Task: estimate the HSE06 on r²SCAN geometries result for an O atom (neighbours In at 2.18 Å (which has 5 O), In at 2.20 Å (6 O), In at 2.28 Å (4 O), In at 2.30 Å (6 O); 5.05 Å from the defect) at an O vacancy (charge +1; the missing O was bonded to 2 In and 2 Zn; nearest metals In at 2.0 Å, Zn at 2.2 Å, Zn at 2.6 Å, In at 3.2 Å and In at 3.5 Å) in amorphous In-Ga-Zn-O (In:Ga:Zn = 4:2:3) (remark: a learned potential made the glass; it may ionize in a larger cell; this form is never the stable one in HSE06).
Answer: net s spin on the atom (in its PAW sphere) 0.011 electrons and net p spin on the atom (in its PAW sphere) 0.040 electrons

Q: What does LAK on r²SCAN geometries give for a Zn atom (neighbours O at 1.85, 1.91 and 2.10 Å; nearest metal Zn at 2.73 Å; 1.89 Å from the defect) at an O vacancy (charge +1; the missing O was bonded to 1 In and 3 Zn; nearest metals Zn at 1.6 Å, Zn at 1.9 Å, In at 2.5 Å, Zn at 3.2 Å and Zn at 3.5 Å) in amorphous In-Ga-Zn-O (In:Ga:Zn = 2:1:2) (remark: a learned potential made the glass; this form is never the stable one in HSE06)?
A: The net s spin on the atom (in its PAW sphere) is 0.033 electrons, the net p spin on the atom (in its PAW sphere) is 0.041 electrons and the net d spin on the atom (in its PAW sphere) is 0.015 electrons.

Task: estimate the HSE06 on r²SCAN geometries result for a Ga atom (neighbours O at 1.80, 1.83, 1.83 and 1.89 Å; nearest metal Zn at 2.90 Å; 4.4 Å from the defect) at an O vacancy holding two H (charge +1; as H2; the missing O was bonded to 1 In, 1 Ga and 1 Zn; nearest metals In at 2.1 Å, Zn at 2.4 Å, Zn at 2.9 Å, Ga at 3.0 Å and Ga at 3.2 Å) in a-InGaZnO4 obtained at a quenching rate of 3 K ps⁻¹ (remark: a learned potential made the glass; it may ionize in a larger cell; this form is never the stable one in HSE06).
Answer: net s spin on the atom (in its PAW sphere) 0.006 electrons, net p spin on the atom (in its PAW sphere) 0.006 electrons and net d spin on the atom (in its PAW sphere) 0.001 electrons

Q: What does r²SCAN give for a Ga atom (neighbours O at 1.84, 1.85, 1.86 and 1.88 Å; nearest metal Ga at 3.10 Å; 4.0 Å from the defect) at an O vacancy (charge +1; the missing O was bonded to 3 Ga; nearest metals Ga at 1.7 Å, Ga at 1.9 Å, Ga at 2.0 Å, Ga at 3.1 Å and Ga at 3.4 Å) in Ga2O3 with an amorphous structure (remark: a learned potential made the glass; this form is never the stable one in HSE06)?
A: The net s spin on the atom (in its PAW sphere) is 0.006 electrons, the net p spin on the atom (in its PAW sphere) is 0.005 electrons and the net d spin on the atom (in its PAW sphere) is 0.000 electrons.

Task: estimate the HSE06 on r²SCAN geometries result for an O atom (neighbours In at 2.08 Å (which has 5 O), In at 2.13 Å (4 O), In at 2.23 Å (6 O); 3.17 Å from the defect) at an O vacancy (charge +1; the missing O was bonded to 1 In and 2 Ga; nearest metals Ga at 1.7 Å, In at 2.1 Å, Ga at 2.5 Å, In at 3.1 Å and Ga at 3.6 Å) in non-crystalline In-Ga oxide of metal composition In:Ga = 1:2 (remark: a learned potential made the glass; this form is never the stable one in HSE06).
Answer: net s spin on the atom (in its PAW sphere) 0.003 electrons and net p spin on the atom (in its PAW sphere) 0.047 electrons

Q: What does r²SCAN give for a Ga atom (neighbours O at 1.80, 1.87, 1.88 and 2.01 Å; nearest metal Ga at 3.13 Å; 3.59 Å from the defect) at an O vacancy (charge +1; the missing O was bonded to 3 Ga; nearest metals Ga at 1.8 Å, Ga at 2.0 Å, Ga at 2.2 Å, Zn at 2.9 Å and Ga at 2.9 Å) in amorphous In-Ga-Zn oxide (In:Ga:Zn = 1:4:1) (remark: a learned potential made the glass; it may ionize in a larger cell; this form is never the stable one in HSE06)?
A: The net s spin on the atom (in its PAW sphere) is 0.006 electrons, the net p spin on the atom (in its PAW sphere) is 0.003 electrons and the net d spin on the atom (in its PAW sphere) is 0.000 electrons.

Q: What does HSE06 on r²SCAN geometries give for a Ga atom (neighbours O at 1.79, 1.82 and 1.83 Å; nearest metal In at 2.87 Å; 2.52 Å from the defect) with the most spin in its sphere at an O vacancy holding one H (charge 0; as H on metal; the missing O was bonded to 2 Ga and 1 Zn; nearest metals Ga at 1.9 Å, Zn at 1.9 Å, Ga at 2.5 Å, Ga at 3.2 Å and In at 3.4 Å) in amorphous In-Ga-Zn-O (In:Ga:Zn = 1:3:2) (remark: a learned potential made the glass; this form is never the stable one in HSE06)?
A: The net s spin on the atom (in its PAW sphere) is 0.056 electrons, the net p spin on the atom (in its PAW sphere) is 0.079 electrons and the net d spin on the atom (in its PAW sphere) is 0.016 electrons.

Task: estimate the HSE06 on r²SCAN geometries result for a Ga atom (neighbours O at 1.83, 1.86 and 1.87 Å; nearest metal Zn at 2.77 Å; 1.63 Å from the defect) with the most spin in its sphere at an O vacancy (charge +1; the missing O was bonded to 3 Ga; nearest metals Ga at 1.6 Å, Ga at 1.9 Å, Ga at 2.2 Å, Zn at 3.4 Å and Ga at 3.5 Å) in amorphous Ga-Zn oxide (Ga:Zn = 2:1) (remark: a learned potential made the glass; this form is never the stable one in HSE06).
Answer: net s spin on the atom (in its PAW sphere) 0.070 electrons, net p spin on the atom (in its PAW sphere) 0.093 electrons and net d spin on the atom (in its PAW sphere) 0.010 electrons

Task: estimate the HSE06 on r²SCAN geometries result for a Ga atom (neighbours O at 1.81, 1.84 and 1.85 Å; H at 1.59 Å; nearest metal Ga at 3.06 Å; 1.59 Å from the defect) at an O vacancy holding one H (charge 0; as H on metal; the missing O was bonded to 3 Ga and 1 Zn; nearest metals Ga at 1.6 Å, Ga at 1.9 Å, Ga at 2.3 Å, Zn at 2.7 Å and Ga at 3.4 Å) in amorphous Ga-Zn oxide (Ga:Zn = 5:1) (remark: a learned potential made the glass; this form is never the stable one in HSE06).
Answer: net s spin on the atom (in its PAW sphere) 0.025 electrons, net p spin on the atom (in its PAW sphere) 0.032 electrons and net d spin on the atom (in its PAW sphere) 0.005 electrons

Task: estimate the LAK on r²SCAN geometries result for an O atom (neighbours Zn at 2.01 Å (which has 4 O), Zn at 2.02 Å (4 O), In at 2.06 Å (4 O), Zn at 2.07 Å (4 O); 2.97 Å from the defect) at an O vacancy (charge +1; the missing O was bonded to 2 In and 2 Zn; nearest metals Zn at 2.0 Å, In at 2.3 Å, Zn at 2.5 Å, In at 2.9 Å and Zn at 3.3 Å) in non-crystalline In-Zn oxide of metal composition In:Zn = 1:5 (remark: a learned potential made the glass; it may ionize in a larger cell; this form is never the stable one in HSE06).
Answer: net s spin on the atom (in its PAW sphere) 0.009 electrons and net p spin on the atom (in its PAW sphere) 0.064 electrons

Q: What does LAK on r²SCAN geometries give for an O atom (neighbours Ga at 1.83 Å (which has 4 O), In at 2.10 Å (3 O), In at 2.32 Å (5 O); 3.21 Å from the defect) at an O vacancy (charge +1; the missing O was bonded to 2 In and 1 Ga; nearest metals In at 1.5 Å, Ga at 2.6 Å, In at 2.7 Å, Zn at 3.2 Å and In at 4.7 Å) in amorphous In-Ga-Zn-O (In:Ga:Zn = 4:1:1) (remark: a learned potential made the glass; this form is never the stable one in HSE06)?
A: The net s spin on the atom (in its PAW sphere) is 0.005 electrons and the net p spin on the atom (in its PAW sphere) is 0.059 electrons.

Task: estimate the HSE06 on r²SCAN geometries result for an In atom (neighbours O at 2.04, 2.10, 2.10 and 2.32 Å; nearest metal In at 3.16 Å; 1.62 Å from the defect) at an O vacancy holding one H (charge 0; as H on metal; the missing O was bonded to 3 In; nearest metals In at 1.6 Å, In at 2.1 Å, In at 2.4 Å, In at 3.1 Å and In at 3.8 Å) in In2O3 with an amorphous structure (remark: a learned potential made the glass; this form is never the stable one in HSE06).
Answer: net s spin on the atom (in its PAW sphere) 0.049 electrons, net p spin on the atom (in its PAW sphere) 0.041 electrons and net d spin on the atom (in its PAW sphere) 0.011 electrons

Task: estimate the HSE06 on r²SCAN geometries result for an In atom (neighbours O at 2.04, 2.06, 2.11 and 2.18 Å; nearest metal Ga at 3.06 Å; 2.29 Å from the defect) at an O vacancy (charge +1; the missing O was bonded to 2 In, 1 Ga and 1 Zn; nearest metals Ga at 1.6 Å, In at 2.2 Å, In at 2.3 Å, Zn at 2.6 Å and Ga at 3.2 Å) in amorphous In-Ga-Zn-O (In:Ga:Zn = 3:1:1) (remark: a learned potential made the glass; the structure isn't a minimum in HSE06; it may ionize in a larger cell; this form is never the stable one in HSE06).
Answer: net s spin on the atom (in its PAW sphere) 0.009 electrons, net p spin on the atom (in its PAW sphere) 0.002 electrons and net d spin on the atom (in its PAW sphere) 0.003 electrons

Task: estimate the LAK on r²SCAN geometries result for an O atom (neighbours Ga at 1.91 Å (which has 4 O), Ga at 1.94 Å (4 O), In at 2.27 Å (6 O), In at 2.32 Å (5 O); 3.5 Å from the defect) at an O vacancy (charge +1; the missing O was bonded to 1 In, 1 Ga and 1 Zn; nearest metals Ga at 1.9 Å, Zn at 2.0 Å, In at 2.6 Å, In at 3.1 Å and Ga at 3.4 Å) in amorphous In-Ga-Zn-O (In:Ga:Zn = 1:2:1) (remark: a learned potential made the glass; this form is never the stable one in HSE06).
Answer: net s spin on the atom (in its PAW sphere) 0.008 electrons and net p spin on the atom (in its PAW sphere) 0.054 electrons

Task: estimate the LAK on r²SCAN geometries result for an O atom (neighbours Ga at 1.87 Å (which has 3 O), Zn at 1.92 Å (4 O), Zn at 2.06 Å (4 O), Zn at 2.19 Å (4 O); 2.81 Å from the defect) at an O vacancy (charge +1; the missing O was bonded to 2 Ga and 1 Zn; nearest metals Ga at 1.6 Å, Zn at 2.0 Å, Ga at 2.9 Å, Zn at 3.0 Å and Ga at 3.4 Å) in non-crystalline Ga-Zn oxide of metal composition Ga:Zn = 1:5 (remark: a learned potential made the glass; this form is never the stable one in HSE06).
Answer: net s spin on the atom (in its PAW sphere) 0.007 electrons and net p spin on the atom (in its PAW sphere) 0.066 electrons

Q: What does r²SCAN give for an O atom (neighbours Ga at 1.98 Å (which has 3 O), In at 2.17 Å (5 O), Zn at 2.17 Å (3 O), In at 2.21 Å (6 O); 2.8 Å from the defect) at an O vacancy holding one H (charge 0; as H on metal; the missing O was bonded to 3 In and 1 Zn; nearest metals Ga at 1.7 Å, In at 1.8 Å, In at 2.3 Å, Zn at 2.9 Å and In at 3.6 Å) in amorphous In-Ga-Zn-O (In:Ga:Zn = 2:1:1) (remark: a learned potential made the glass; this form is never the stable one in HSE06)?
A: The net s spin on the atom (in its PAW sphere) is 0.008 electrons and the net p spin on the atom (in its PAW sphere) is 0.057 electrons.

Task: estimate the LAK on r²SCAN geometries result for an O atom (neighbours Zn at 1.97 Å (which has 3 O), Zn at 1.99 Å (4 O), Zn at 2.00 Å (4 O), In at 2.33 Å (6 O); 2.31 Å from the defect) at an O vacancy (charge +1; the missing O was bonded to 4 Zn; nearest metals Zn at 1.8 Å, Zn at 1.8 Å, Zn at 1.9 Å, Zn at 2.1 Å and Ga at 3.4 Å) in amorphous In-Ga-Zn-O (In:Ga:Zn = 5:1:6) (remark: a learned potential made the glass; it may ionize in a larger cell; this form is never the stable one in HSE06).
Answer: net s spin on the atom (in its PAW sphere) 0.005 electrons and net p spin on the atom (in its PAW sphere) 0.040 electrons

Q: What does HSE06 on r²SCAN geometries give for a Ga atom (neighbours O at 1.83, 1.84, 1.87 and 1.90 Å; nearest metal Zn at 2.96 Å; 2.39 Å from the defect) at interstitial H (charge 0; as H on metal; nearest metals Zn at 1.8 Å, Zn at 1.8 Å, Ga at 2.4 Å, Ga at 2.7 Å and Zn at 3.0 Å) in amorphous In-Ga-Zn-O (In:Ga:Zn = 1:3:6) (remark: a learned potential made the glass; the structure isn't a minimum in HSE06; this form is never the stable one in HSE06)?
A: The net s spin on the atom (in its PAW sphere) is -0.002 electrons, the net p spin on the atom (in its PAW sphere) is -0.003 electrons and the net d spin on the atom (in its PAW sphere) is 0.000 electrons.

Task: estimate the r²SCAN result for an H atom (neighbours Ga at 1.92 Å (which has 4 O); nearest O at 2.11 and 2.18 Å) with the most spin in its sphere at interstitial H (charge 0; as H on metal; nearest metals Ga at 1.9 Å, Ga at 2.5 Å, In at 2.7 Å, Ga at 2.7 Å and In at 2.7 Å) in amorphous In-Ga oxide (In:Ga = 1:1) (remark: a learned potential made the glass; this form is never the stable one in HSE06).
Answer: net s spin on the atom (in its PAW sphere) 0.294 electrons

Q: What does LAK on r²SCAN geometries give for a Ga atom (neighbours O at 1.81, 1.83, 1.86 and 1.88 Å; nearest metal Ga at 3.00 Å; 4.43 Å from the defect) at an O vacancy (charge +1; the missing O was bonded to 3 Ga; nearest metals Ga at 1.9 Å, Ga at 2.3 Å, Zn at 2.8 Å, Ga at 3.0 Å and Zn at 3.4 Å) in non-crystalline Ga-Zn oxide of metal composition Ga:Zn = 1:1 (remark: a learned potential made the glass; this form is never the stable one in HSE06)?
A: The net s spin on the atom (in its PAW sphere) is 0.005 electrons, the net p spin on the atom (in its PAW sphere) is 0.004 electrons and the net d spin on the atom (in its PAW sphere) is 0.001 electrons.

Q: What does HSE06 on r²SCAN geometries give for an In atom (neighbours O at 2.03, 2.05, 2.14, 2.16 and 2.62 Å; nearest metal Zn at 3.12 Å; 4.28 Å from the defect) at an O vacancy (charge +1; the missing O was bonded to 2 Ga and 1 Zn; nearest metals Ga at 1.9 Å, Zn at 2.6 Å, Ga at 2.9 Å, Zn at 3.1 Å and Zn at 3.2 Å) in amorphous In-Ga-Zn-O (In:Ga:Zn = 1:1:2) (remark: a learned potential made the glass; this form is never the stable one in HSE06)?
A: The net s spin on the atom (in its PAW sphere) is 0.002 electrons, the net p spin on the atom (in its PAW sphere) is 0.001 electrons and the net d spin on the atom (in its PAW sphere) is 0.000 electrons.

Task: estimate the LAK on r²SCAN geometries result for a Zn atom (neighbours O at 1.96, 1.97, 1.98 and 1.99 Å; nearest metal Ga at 3.14 Å; 5.21 Å from the defect) at interstitial H (charge 0; as a hydroxyl; nearest metals Ga at 2.4 Å, Zn at 2.5 Å, Ga at 2.6 Å, Zn at 2.7 Å and Zn at 2.8 Å) in non-crystalline Ga-Zn oxide of metal composition Ga:Zn = 1:2 (remark: a learned potential made the glass; this form is never the stable one in HSE06).
Answer: net s spin on the atom (in its PAW sphere) 0.004 electrons, net p spin on the atom (in its PAW sphere) 0.003 electrons and net d spin on the atom (in its PAW sphere) 0.003 electrons

Q: What does LAK on r²SCAN geometries give for an O atom (neighbours Ga at 1.96 Å (which has 4 O), Ga at 2.00 Å (5 O), Zn at 2.01 Å (4 O), In at 2.31 Å (6 O); 2.58 Å from the defect) at interstitial H (charge 0; as H on metal; nearest metals Zn at 1.9 Å, Zn at 1.9 Å, In at 2.8 Å, In at 3.0 Å and Ga at 3.2 Å) in amorphous In-Ga-Zn-O (In:Ga:Zn = 2:3:1) (remark: a learned potential made the glass; this form is never the stable one in HSE06)?
A: The net s spin on the atom (in its PAW sphere) is 0.004 electrons and the net p spin on the atom (in its PAW sphere) is 0.078 electrons.

Q: What does LAK on r²SCAN geometries give for a Ga atom (neighbours O at 1.83, 1.83 and 1.87 Å; nearest metal Zn at 2.88 Å; 1.66 Å from the defect) with the most spin in its sphere at an O vacancy (charge +1; the missing O was bonded to 1 Ga and 2 Zn; nearest metals Ga at 1.7 Å, Zn at 1.9 Å, Zn at 2.8 Å, Ga at 3.3 Å and Zn at 3.4 Å) in amorphous In-Ga-Zn-O (In:Ga:Zn = 1:1:4) (remark: a learned potential made the glass; this form is never the stable one in HSE06)?
A: The net s spin on the atom (in its PAW sphere) is 0.067 electrons, the net p spin on the atom (in its PAW sphere) is 0.090 electrons and the net d spin on the atom (in its PAW sphere) is 0.009 electrons.